Simulation summary

Q: What does r2SCAN give for a Ru_{Fe} center in FeAl2 in P4/mmm, #123 (1 out of 8)?
A: The mean density of states in a window of roughly ±0.4 eV centred on EF is 0.373 states/eV per atom, the spin polarisation in the vicinity of the Fermi level is -12.36 %, the net magnetic moment of the simulation cell (spin only) is 9.425 Bohr magnetons and the maximum spin magnetic moment on a single atom is 1.768 Bohr magnetons.

Q: What does HSE12s give for Hf2Ge in P-62m?
A: The mean density of states in a window of roughly ±0.4 eV centred on EF is 0.372 states/eV per atom.